DFT results

According to HSE06+SOC, In0.125Al0.875As0.3125Sb0.6875/InAs on InAs(001) has a CBO (InAs − In0.125Al0.875As0.3125Sb0.6875) of -1.297 eV, a VBO (In0.125Al0.875As0.3125Sb0.6875 − InAs) of 0.149 eV, a theoretical band gap Eg of In0.125Al0.875As0.3125Sb0.6875 of 1.448 eV and a theoretical band gap Eg of InAs of 0.300 eV.